Calculated properties

In the lab, BaSe (Fm-3m) shows a refractive index of 2.268 (cubic, at 589 nm, 298 K). According to r2SCANh, rock salt BaSe in Fm3̄m (remark: of the electrons alone, at long wavelengths) has an index of refraction of 2.14 and an optical birefringence of 0.000.
According to r2SCAN, phenacite-type Li₂MoO₄ (remark: of the electrons alone, at long wavelengths) has an index of refraction of 1.67 and an optical birefringence of 0.00333.